| formula | symmetry | system | method | result |
|---|---|---|---|---|
| InNaRb2I4 | #10 | +1.5% biaxial strain parallel to (100) | r²SCAN | longest distance from Rb to its first shell of neighbours 3.753 Å; strain normal to the (100) plane -1.826 % |
| InLi2RbBr5Cl | #1 | - | r²SCAN | longest distance from Rb to its first shell of neighbours 3.518 Å |